DFT results

* bare anatase TiO2(101), ordered monolayer of the thiol C6HF5S (R-SH → RS* + H*, R = pentafluorophenyl, H* on a surface anion), 2.07 molecules per nm², 2 per cell: r2SCAN+rVV10 on rev-vdW-DF2 geometries (remark: this kind of calculation missed its lab check; such changes were mostly too negative) surface-dipole contribution to the work function change on coating (vacuum-level step, no band bending) 0.45 eV